We ran r²SCAN+rVV10 on C15H10N2O2S [Cc] and found that its distance between the nearest hydrogen and nitrogen atoms is 1.02 Å, its distance between the nearest carbon and hydrogen atoms is 1.08 Å, its distance between the nearest carbon and oxygen atoms is 1.21 Å, its distance between the nearest carbon and nitrogen atoms is 1.30 Å, its distance between nearest carbon atoms is 1.38 Å and its distance between the nearest carbon and sulfur atoms is 1.75 Å. When MgScInCl6 [P-31c] is calculated with r²SCAN+rVV10, the Sc 3d electron count per atom (filled states) is 1.5, the In 5s electron count per atom (filled states) is 2.0, the occupied In 5s band center relative to the valence band maximum is -1.83 eV, the In 5p electron count per atom (filled states) is 0.7, the Cl 3p electron count per atom (filled states) is 5.5 and the occupied Cl 3p band center relative to the valence band maximum is -3.02 eV. When RbSrSiO3(OH) [P21] is calculated with r²SCAN, the CBM effective mass is 0.48 m₀. We ran r²SCAN on WMoRh2 [I4/mmm] and found that its elastic shear modulus is 161 GPa, its E is 411 GPa, its negative ratio of transverse to axial strain is 0.27, its density is 13.9 g/cm3, its bulk modulus is 304 GPa and its A_U is 1.0. When CaHfZnSb3 [P2_1/m] is calculated with r²SCAN+rVV10, the Fermi-level DOS including spin-orbit effects is 0.25 per eV per atom. We ran r²SCAN+rVV10 on Th6OsCl15 [Im-3m] and found that its distance between the nearest thorium and osmium atoms is 2.79 Å and its distance between the nearest thorium and chlorine atoms is 2.80 Å. We ran r²SCAN on La5RuAg [C2/c] and found that its Bader volume averaged over La sites is 30.2 Å³, its Bader volume averaged over Ru sites is 31.6 Å³ and its Bader volume averaged over Ag sites is 36.4 Å³. We ran r²SCAN on LaAcSn6 [P4/mmm] and found that its ε_2 at 3 eV excluding the intraband (Drude) term is 11 and its ε_2 at 5 eV excluding the intraband (Drude) term is 6.0. We ran r²SCAN on MnCuAuGa [F-43m] and found that its wavelength of the reflectance dip is 530 nm and its R_min at the reflectivity dip is 44 %. When Mn15CrO32 [C2/m] is calculated with r²SCAN+U, the spontaneous magnetization is 1.04 T. We ran r²SCAN on Y2HfNbN4 [P2/m] and found that its calculated band gap including spin-orbit coupling is 0.00 eV. We ran r²SCAN on La6Mg5Zn [Cmmm] and found that its volume per atom is 30.6 Å^3/atom. When La5RuTe2 [Pbam] is calculated with r²SCAN+rVV10, the calculated energy gap is 0.00 eV. We ran r²SCAN on Ba2Pd3AuGe4 [P-4m2] and found that its volume-normalised absorption cross-section of a small spherical particle in water over 400–700 nm is 32 μm²/μm³ and its volume-normalised absorption cross-section of a small spherical particle in water over 700–1350 nm is 5.3 μm²/μm³. We ran r²SCAN on LiU2PuS4 [P2/m] and found that its formation energy is -1.84 eV atom⁻¹. We ran r²SCAN+U on LiCaUBr6 [P-31c] and found that its on-site magnetic moment m_U is 2.79 Bohr magnetons. When SrGa2TiO6 [C2/c] is calculated with r²SCAN, the CBM effective mass is 1.70 m₀. We ran r²SCAN on Sc2HfAg [P4/mmm] and found that its EFG tensor eigenvalue V_zz for Sc is -0.75 ×10²¹ V/m², its (V_xx − V_yy)/V_zz at the Sc site is 0.00, its unsigned quadrupole coupling constant (QCC) of Sc is 3.97 MHz, its position of the highest-frequency peak in the scandium NQR spectrum is 0.850 MHz, its EFG tensor eigenvalue V_zz for Hf is 5.32 ×10²¹ V/m² and its (V_xx − V_yy)/V_zz at the Hf site is 0.00. When Mg8Al3 [P-1] is calculated with r²SCAN, the distance between the nearest magnesium and aluminum atoms is 2.81 Å. When pavonite (AgBi3S5) is calculated with r²SCAN shifted to the HSE06 gap, the RI at 589 nm (along c) is 4.19, the n(589 nm) for E ⊥ bc is 4.41 and the b-axis refractive index at 589 nm is 4.70. We ran r²SCAN on Mg5Pd2Zn5 [Immm] and found that its distance between nearest zinc atoms is 2.42 Å, its distance between the nearest palladium and zinc atoms is 2.52 Å and its distance between the nearest magnesium and palladium atoms is 2.74 Å. We ran HSE06 on C3H2O4 [P4_12_12] and found that its calculated smallest direct gap is 5.43 eV and its calculated band gap including spin-orbit coupling is 5.43 eV. When Na2SrCdF6 [P21/c] is calculated with r²SCAN, the EFG tensor eigenvalue V_zz for Na is -1.04 ×10²¹ V/m², the (V_xx − V_yy)/V_zz at the Na site is 0.40, the unsigned quadrupole coupling constant (QCC) of Na is 2.61 MHz, the position of the highest-frequency peak in the sodium NQR spectrum is 1.34 MHz, the EFG tensor eigenvalue V_zz for Sr is -7.75 ×10²¹ V/m² and the (V_xx − V_yy)/V_zz at the Sr site is 0.89. We ran r²SCAN+rVV10 on LiPbBrCl2 [Cmcm] and found that its Bader volume averaged over Li sites is 3.9 Å³, its Bader volume averaged over Pb sites is 23.9 Å³, its Bader volume averaged over Br sites is 37.3 Å³ and its Bader volume averaged over Cl sites is 30.8 Å³.